First-principles data

When the recoil ejection of HfF5 from the surface of rearranged form of amorphous HfO2 with F, then modified (O replaced by 2 F: 3.3 per nm²) (E_kick = 15.99 eV away from the surface along its normal, on HfF₅ as a whole incl. bridging ligands, single run, 1 Hf-O, 1 Hf-F and 4 F-Hf anchoring bonds, Hf 2.21 Å below the topmost atom, 1.19 nm² cell, 0 K) is calculated with r2SCAN molecular dynamics (remark: may be off, as the trajectory didn't conserve energy well; a learned potential made the glass), the maximum restoring force on HfF₅ is 5.83 eV/Å, the vertical displacement of HfF₅ at maximum force is 0.61 Å, the ejection angle from the surface normal as the HfF₅ clears the surface is 8 degrees, the lateral kinetic energy of HfF₅ as it clears the surface is 0.10 eV, the KE_rot + KE_vib of HfF₅ as it clears the surface is 2.31 eV and the slab kinetic energy as HfF₅ clears the surface is 1.33 eV.